crystal	theory	remark	result
alumina(0001) (corundum structure)–tantalum(110) interface	r2SCAN+rVV10 with HSE06 band edges	-	electron Schottky barrier 4.12 eV
P4_2/nmc zirconia(001) with a Cmcm Pd3Te2(010) overlayer	r2SCAN+rVV10 with HSE06 band edges	this method failed a lab check: a barrier's change between two metals on one substrate	electron Schottky barrier 1.44 eV; hole Schottky barrier 4.25 eV
Pnma strontium zirconate (010) with a Pnma SrNbO3(010) overlayer	r2SCAN+rVV10 with HSE06 band edges	this method failed a lab check: a barrier's change between two metals on one substrate	electron Schottky barrier 0.665 eV; hole Schottky barrier 4.64 eV
P-3m1 SrZn2P2(0001) with an I4/m Hf5Te4(110) overlayer	r2SCAN+rVV10 with HSE06 band edges	this method failed a lab check: a barrier's change between two metals on one substrate	electron Schottky barrier 0.524 eV; hole Schottky barrier 0.921 eV
titanium digermanide deposited on Ga2AsP(001)	r2SCAN with HSE06 band edges	this method failed a lab check: a barrier's change between two contacts on one III–V crystal; this method failed a lab check: a barrier's change between two nitrides or other such compounds on Si or Ge	electron Schottky barrier 0.938 eV; hole Schottky barrier 0.869 eV
tellurium dioxide (101) (paratellurite type)–copper(001) interface	r2SCAN+rVV10 with HSE06 band edges	-	electron Schottky barrier 1.57 eV
Fm-3m Al(100) on I4/mmm Ba2SnO4(001)	r2SCAN+rVV10 with HSE06 band edges	this method failed a lab check: a barrier's change between two metals on one substrate	electron Schottky barrier 0.969 eV; hole Schottky barrier 3.45 eV
titanium(11-20)/monolayer MoSi2N4 junction	r2SCAN+rVV10 with HSE06 band edges	this method failed a lab check: a barrier's change between two contacts, against spectra	electron Schottky barrier -0.0549 eV; hole Schottky barrier 2.43 eV
Fm-3m calcium selenide (100) with a P2_1/m molybdenum ditelluride (001) overlayer, lattice match 2	r2SCAN+rVV10 with HSE06 band edges	this method failed a lab check: a barrier's change between two metals on one substrate	electron Schottky barrier 2.32 eV; hole Schottky barrier 0.530 eV
Pm-3m Ti3AlN(100) on Pm-3m BaSnO3(100)	r2SCAN+rVV10 with HSE06 band edges	this method failed a lab check: a barrier's change between two metals on one substrate	electron Schottky barrier -0.754 eV; hole Schottky barrier 3.34 eV
Fm-3m zirconia(111) with a Pm-3m ruthenium aluminide (111) overlayer	r2SCAN+rVV10 with HSE06 band edges	this method failed a lab check: a barrier's change between two metals on one substrate	electron Schottky barrier 1.60 eV; hole Schottky barrier 3.40 eV
1T-TaS2/monolayer antimonene junction	r2SCAN+rVV10 with HSE06 band edges	this method failed a lab check: a barrier's change between two contacts, against spectra	electron Schottky barrier 1.32 eV; hole Schottky barrier 0.150 eV
a-Si0.7Lu0.3O1.13N0.48–4H-SiC interface	r2SCAN with hybrid band edges	a learned potential made the glass; this method failed a lab check: barrier for electrons	conduction band offset (Si0.7Lu0.3O1.13N0.48 relative to 4H-SiC) 1.82 eV
Hf-terminated strontium hafnate (010) (orthorhombic perovskite type)–titanium(0001) interface	r2SCAN+rVV10 with HSE06 band edges	-	electron Schottky barrier 1.64 eV
P21/m MoTe2(001) on Fm-3m Li2Te(111)	r2SCAN+rVV10 with HSE06 band edges	this method failed a lab check: a barrier's change between two metals on one substrate	electron Schottky barrier 2.86 eV; hole Schottky barrier 0.0627 eV
C2/c neodymium metaborate (10-1) with a Fm-3m silver(100) overlayer	r2SCAN+rVV10 with HSE06 band edges	this method failed a lab check: a barrier's change between two metals on one substrate; 4f levels left out	electron Schottky barrier 3.42 eV; hole Schottky barrier 4.02 eV
P4_12_12 tellurium dioxide (100) with a R-3m HgIn(01-12) overlayer	r2SCAN+rVV10 with HSE06 band edges	this method failed a lab check: a barrier's change between two metals on one substrate	electron Schottky barrier 1.69 eV; hole Schottky barrier 2.44 eV
antimony(01-12)/monolayer molybdenum ditelluride junction	r2SCAN+rVV10 with HSE06 band edges	this method failed a lab check: a barrier's change between two contacts, against spectra	electron Schottky barrier 0.603 eV; hole Schottky barrier 0.773 eV
P6_3mc gallium nitride (11-20) with a P4/mmm iron palladium (001) overlayer	r2SCAN+rVV10 with HSE06 band edges	this method failed a lab check: a barrier's change between two metals on one substrate	electron Schottky barrier 0.844 eV; hole Schottky barrier 2.36 eV
P4_2/mnm tin dioxide (110) with a P-3m1 zirconium ditelluride (0001) overlayer	r2SCAN+rVV10 with HSE06 band edges	this method failed a lab check: a barrier's change between two metals on one substrate	electron Schottky barrier -0.226 eV; hole Schottky barrier 3.08 eV
hafnium oxide (001) (baddeleyite structure)–iridium(001) interface	r2SCAN+rVV10 with HSE06 band edges	-	electron Schottky barrier 2.27 eV
Cmce Ba2PdF6(100) with a Fm-3m aluminum(100) overlayer	r2SCAN+rVV10 with HSE06 band edges	this method failed a lab check: a barrier's change between two metals on one substrate	electron Schottky barrier 1.25 eV; hole Schottky barrier 2.77 eV
a-SiO1.22N0.52–4H-SiC interface	r2SCAN with hybrid band edges	a learned potential made the glass; this method failed a lab check: barrier for electrons	conduction band offset (SiO1.22N0.52 relative to 4H-SiC) 2.46 eV
Pt(001) on MgO(001) (rock salt structure)	r2SCAN+rVV10 with HSE06 band edges	-	electron Schottky barrier 4.20 eV